First-principles data

initially bare (110) surface of rutile GeO2 after exchanging 3.7 oxygen atoms per square nanometer for 2 bromine atoms apiece, A = 1.07 nm² per surface cell by r2SCAN+rVV10 (remark: a rebuilt layer, which a real surface needn't reach; from a provisional projection; sensitive to the slab's thickness; this coverage is unstable against its neighbours, or a lower structure was missed) → mean Br-Ge ICOHP (added Br bonded to 1 Ge) -5.96 eV, mean Br-Ge bond order ICOBI (added Br bonded to 1 Ge) 0.86